Q: What does HSE06 give for NaBaAgSnSe4(100) surface (I-4, no. 82) (d_slab = 3.7 Å)?
A: The valence band maximum below the vacuum level is 6.34 eV.

Task: estimate the LDA result for β-uranium sesquinitride(0001) surface (d_slab = 11.3 Å).
Answer: near-Fermi-level density of states (DOS, window half-width ≈ 0.2 eV) 1.357 states/eV per atom, spin polarisation near the Fermi level 57.26 % and largest local magnetic moment (spin contribution) 1.461 Bohr magnetons

Q: What does r2SCAN+SOC give for Au replacing Pt (Au_Pt) (next to 12 Pt) in Pt7Pd (Fm-3m, no. 225) (substituted fraction x = 1/28)?
A: The ΔE_sub is 0.31 eV.

Q: What does SevenNet-0 (machine-learned potential) give for a neutral Ge vacancy (V_Ge) (site 1 of 4) in copper germanium telluride (P1, no. 1) (24 atoms per supercell, pure elements as reference)?
A: The defect formation enthalpy ΔHf is 1.09 eV.

Task: estimate the r2SCAN result for a thin (001)-oriented layer of Au2SnBi (film thickness ca. 8 Å, Miller–Bravais indices {10-10} in the underlying hexagonal lattice).
Answer: work function 4.35 eV

Task: estimate the HSE06 result for C replacing O (C_O) (site 1 of 4) in BaNb7O9 (P4/mmm, no. 123) (substituted fraction x = 1/18).
Answer: near-Fermi-level density of states (DOS, window half-width ≈ 0.4 eV) 0.188 states/eV per atom

Q: What does r2SCAN+D3(BJ)-ATM give for Sc2HfIn3(101) surface (P4/mmm, no. 123) (d_slab = 12.2 Å)?
A: The work function is 3.65 eV.

Q: What does r2SCAN+rVV10 give for a neutral Nb vacancy (V_Nb) (site 1 of 2) in K3TaNb2O9 (Pm, no. 6) (periodic cell with 30 atoms) (remark: doubtful: the moment doesn't fit the electron count, so bands are partly filled on this k-mesh)?
A: The total spin moment ms of the cell is 4.875 Bohr magnetons and the largest local magnetic moment (spin contribution) is 1.001 Bohr magnetons.

Q: What does DD-r2SCANH give for a neutral Ti-on-Li antisite defect (Ti_Li) in Li2BaTiO4 (I-42m, no. 121) (periodic cell with 32 atoms) (remark: doubtful: the run may have ended in a false, metastable or unconverged electronic or spin state)?
A: The computed largest gap near EF is 4.050 eV, the computed energy gap between occupied and unoccupied states is 0.000 eV and the largest local magnetic moment (spin contribution) is 0.296 Bohr magnetons.

Task: estimate the HSE12s result for PtPd5(11-20) surface (P-6m2, no. 187) (d_slab = 8.2 Å).
Answer: work function 4.92 eV

Task: estimate the r2SCAN+rVV10 result for Cd replacing Al (Cd_Al) in GaAlS2Se (Cm, no. 8) (substituted fraction x = 1/6).
Answer: total spin moment ms of the cell 1 Bohr magnetons and largest local magnetic moment (spin contribution) 0.426 Bohr magnetons

Q: What does HSE06 give for In replacing Al (In_Al) in YZn2Al2 (I4/mmm, no. 139) (substituted fraction x = 1/10)?
A: The near-Fermi-level density of states (DOS, window half-width ≈ 0.4 eV) is 0.222 states/eV per atom.